Computed values

With HSE06@PBE, we obtain for a 2D slab of HfPtS4 (space group P2/m, No. 10) (number of layers: 1) a calculated smallest direct gap of 2.048 eV.
Calculations on the HfTiSi2 (100) surface (space group Pmn2_1, No. 31) (film 3.7 angstroms in thickness) with DFT-r2SCAN (remark: doubtful: it includes the strain energy of another functional's geometry) yield a surface energy of 2.03 J/m².
With PET-OMAD-S (machine-learned potential), we obtain for the PtCuAl3 (11-20) surface (space group P3m1, No. 156) (film 6.4 angstroms in thickness) a surface energy of 1.31 J/m².
Calculations on NaCl-type NaI with DFT-PBEsol yield a calculated band gap of 3.59 eV. Measurements on it find a band gap of 5.9 eV.